Calculated properties

alpha-cristobalite SiO2(101) with mixed OSiMe3/OH termination (2.4 and 2.4 groups/nm², respectively), band of the Si-C stretch of CH3 bonded to Si (one mode per cell) at the reacting site after the step O-H* + HfCl4 → O-HfCl3* + HCl, slab model with a cell area of 1.6 nm² | PBEsol (remark: not checked against measurements; one of several forms of this termination; the product may have lower forms; less sure, as it couples to atoms that were held; rough, from few k-points) | sum of the two in-plane components of the infrared intensity per cell 18 km/mol
otherwise H-covered Si(110), band of the bend of SiH bonded to three Si (4 modes per cell) at the reacting site after the step Ga(CH3)3(g) → Ga(CH3)2* + CH3* (at two bonded surface atoms (bare Si and bare Si)), 1.3 nm² cell | PBEsol (remark: not checked against measurements; the product may have lower forms) | IIR per cell (E ⊥ surface) 2.5 km/mol